DFT results

Compound	System	Functional	Remark	Result
Langmuir–Hinshelwood step NH₂* + O* → NH* + OH* on Si-terminated ZrSi₂(021) (axes c < a < b)	-	RPBE//rev-vdW-DF2	-	barrier height from the separately adsorbed reactants 0.92 eV
reaction H₂O* + Cl* → HCl* + OH* on Ir(111) precovered with 7.8 Cl per nm²	1.03 nm² cell	rev-vdW-DF2	this method missed its lab check on clean surfaces' barriers; the layer rearranges into a higher form than its reference, and a lower one may exist; the barrier may be too high, as the path starts above the reactants' lowest state; the search may have missed a lower arrangement of the layer	barrier height from the separately adsorbed reactants 1.25 eV; reverse activation barrier from the separately adsorbed products 0.10 eV
reaction Rh(acac)(cod)* + O* → Rh(cyclo[CH2CH2CHCHCH2CHCHCH])(acac)* + OH* on Rh(100)	acac: acetylacetonate, cod: 1,5-cyclooctadiene	r²SCAN+rVV10//rev-vdW-DF2	the same calculation in rev-vdW-DF2 missed its lab check	barrier height from the separately adsorbed reactants 1.42 eV
reaction Si₃H₈* + Br* → SiH₃SiH₂SiH₂* + HBr* on Si/Ti-terminated C54-TiSi₂(131) (axes a < b < c)	-	RPBE//rev-vdW-DF2	the saddle has no imaginary mode on a rigid slab; close to its periodic image, so may depend on the cell's size	barrier height from the separately adsorbed reactants 2.10 eV
reaction Mo(acac)3* + H* → Mo(acac)2* + Hacac* on Mo(110) precovered with 9.1 H per nm²	1.75 nm² cell, Hacac: acetylacetone (enol), acac: acetylacetonate	rev-vdW-DF2	this method missed its lab check on clean surfaces' barriers; the barrier may be too low, as DFT didn't follow the whole path; DFT didn't follow the whole path	barrier height from the separately adsorbed reactants 2.73 eV
reaction Ru(cymene)(chd)* + O* → Ru(chd)* + cyclo[C(CH(CH3)2)CHCHC(CH3)(O)CHCH]* on Ru(10-11)	chd: 1,3-cyclohexadiene, cymene: p-cymene	RPBE//rev-vdW-DF2	the path may rise further; only an estimate, as no saddle converged	barrier height from the separately adsorbed reactants 1.29 eV
reaction of Al(N(CH₃)₂)2* with NiCl₂* to form Al(N(CH₃)₂)2Cl* and NiCl* on Al-terminated Ni₂Al₃(10-11)	-	optB88-vdW//rev-vdW-DF2	the same calculation in rev-vdW-DF2 missed its lab check	barrier height from the separately adsorbed reactants 0.53 eV
the reaction NH3* + Br* → NH2* + HBr* on Hf/N-terminated HfN(100)	-	RPBE//rev-vdW-DF2	freeing the products takes more than this barrier; only an estimate, as no saddle converged; a reactant or product has no intact minimum	barrier height from the separately adsorbed reactants 2.19 eV
the reaction Si2H6* + Cl* → SiH3SiH2* + HCl* on Si-terminated NbSi2(10-12) precovered with 9.1 Cl per nm²	1.53 nm² cell	optB88-vdW//rev-vdW-DF2	the same calculation in rev-vdW-DF2 missed its lab check on clean surfaces' barriers; the surface itself rearranges; the layer rearranges into a lower form than its reference; an adsorbed state may be short-lived; it may split as it lands; the layer rearranges into a higher form than its reference, and a lower one may exist; the layer has a lower arrangement that the search missed; the barrier may be too high, as the path starts above the reactants' lowest state; the search may have missed a lower arrangement of the layer; may include a further rebuilding of the surface	barrier height from the separately adsorbed reactants 2.46 eV
reaction Ru(EtCp)2* + H* → Ru(EtCp)* + EtCpH* on Al/Ru-terminated RuAl(110)	EtCpH: 1-ethylcyclopentadiene	RPBE//rev-vdW-DF2	the path may rise further; only an estimate, as no saddle converged	barrier height from the separately adsorbed reactants 2.50 eV
the reaction Sc(acac)3* + H* → Sc(acac)2* + Hacac* on Al/Sc-terminated Al3Sc(111) precovered with 6.9 H per nm²	2.03 nm² cell, Hacac: acetylacetone (enol), acac: acetylacetonate	optB88-vdW//rev-vdW-DF2	the same calculation in rev-vdW-DF2 missed its lab check on clean surfaces' barriers; the saddle has no imaginary mode on a rigid slab; the layer rearranges into a higher form than its reference, and a lower one may exist; the search may have missed a lower arrangement of the layer; the barrier may be too low, as DFT didn't follow the whole path; DFT didn't follow the whole path	barrier height from the separately adsorbed reactants 2.21 eV
the reaction Ni(Cp)* + H* → Ni* + CpH* on Ni(111)	-	r²SCAN+rVV10//rev-vdW-DF2	the same calculation in rev-vdW-DF2 missed its lab check; the saddle is only one stage's, and another may be higher; DFT didn't follow the whole path	barrier height from the separately adsorbed reactants 1.33 eV
reaction Al(CH3CH(CH2)CH3)* + H* → Al* + CH3CH(CH3)CH3* on Al-terminated D023-ZrAl3(110)	-	r²SCAN+rVV10//rev-vdW-DF2	the same calculation in rev-vdW-DF2 missed its lab check	barrier height from the separately adsorbed reactants 1.86 eV